Simulation summary

## N2H4 on Ru(10-15) with 1.2 dmpd nm⁻² preadsorbed, 1.69 nm² cell, dmpd: 2,4-dimethylpentadienyl
optB88-vdW//rev-vdW-DF2 results
remark: the same calculation in rev-vdW-DF2 missed its lab check on clean surfaces; the clean surface's cell may differ in width
change in adsorption energy relative to the clean surface (positive = weaker binding): 0.30 eV

## HCOO adsorbed on the (111) surface of rhodium precovered with 1.3 hfac per nm², 1.57 nm² cell, hfac: hexafluoroacetylacetonate
RPBE//rev-vdW-DF2 results
remark: the same calculation in rev-vdW-DF2 missed its lab check on clean surfaces; the clean surface's cell may differ in width
change in adsorption energy relative to the clean surface (positive = weaker binding): 0.06 eV

## Ir(C2H4)2Cp adsorbed on Ir(111) precovered with 1.2 (Cp) per nm², simulation cell of 1.61 nm² in the surface plane
optB88-vdW//rev-vdW-DF2 results
remark: the same calculation in rev-vdW-DF2 missed its lab check on clean surfaces; it binds differently on the clean surface
change in adsorption energy relative to the clean surface (positive = weaker binding): 0.08 eV

## MoHCp(CO)3 adsorbed on Mo(110) precovered with 11.4 H per nm², simulation cell of 1.75 nm² in the surface plane
r²SCAN+rVV10//rev-vdW-DF2 results
remark: the same calculation in rev-vdW-DF2 missed its lab check on clean surfaces; it may split as it lands; an adsorbed state may be short-lived
change in adsorption energy relative to the clean surface (positive = weaker binding): 0.88 eV